Simulation summary

We ran HSE06 on FeCaSrO4 in I4mm, #107 and found that its maximum absolute local magnetic moment on Fe (atomic-sphere integration) is 3.48 μ_B.

When Y4PtSe3 in I4/mmm is calculated with r2SCAN, the plasma frequency ωp is 2.66 eV, the rms band velocity at the Fermi level is 3.26 ×10⁵ m/s, the interconnect figure of merit ρλ is 25.1 ×10⁻¹⁶ Ω m², the ħω_p,min is 2.10 eV, the maximum Drude plasma frequency is 2.90 eV and the resistivity scaling figure of merit ρλ for the best axis is 22.2 ×10⁻¹⁶ Ω m².